First-principles data

Compound & Symmetry & System & Functional & Remark & Result \\
\hline
LaPt2Ge & Pnma & (100) surface, 11.4 Å film & HSE06 & - & DOS within ~0.2 eV of E_F 0.455 states/eV per atom \\
ZrTiAg & I4mm & - & PBEsol & - & DOS within ~0.2 eV of E_F 0.732 states/eV per atom; average electron speed at the Fermi level 3.304 10⁵ m/s; G_Hill 45.39 GPa; Young's modulus (Voigt–Reuss–Hill average) 120.7 GPa; single-crystal elastic constant C11 178.0 GPa; single-crystal elastic constant C12 63.93 GPa \\
potassium hexachlorotechnetate & - & film with its surfaces parallel to the (111) planes, thickness ~11 Å, Ag replacing the outermost K atoms & r2SCAN & - & DOS within ~0.2 eV of E_F 1.257 states/eV per atom \\
(112̄0) BaSrRhGe surface & R3m, no. 160 & t_film = 8.6 Å & r2SCAN & - & DOS within ~0.2 eV of E_F 0.647 states/eV per atom \\
(112̄0) Ru₂PtNiAl₄ surface & R3̄m, no. 166 & t_film = 6.3 Å & HSE03 & - & DOS within ~0.2 eV of E_F 0.406 states/eV per atom \\
Ta₃Mo₄ & R3̄m, no. 166 & - & r2SCAN & - & DOS within ~0.2 eV of E_F 0.460 states/eV per atom \\
(100) Pd₃Au₂AgSn₆ surface & C2/m, no. 12 & t_film = 13.2 Å & r2SCAN & doubtful & DOS within ~0.2 eV of E_F 0.358 states/eV per atom \\
RuFeIrSi & F4̄3m, no. 216 & - & r2SCAN & - & DOS within ~0.2 eV of E_F 0.529 states/eV per atom; average electron speed at the Fermi level 2.754 10⁵ m/s; spin polarisation of the electronic states near the Fermi level -65.34 %; highest spin magnetic moment among all atomic sites 3.328 μ_B \\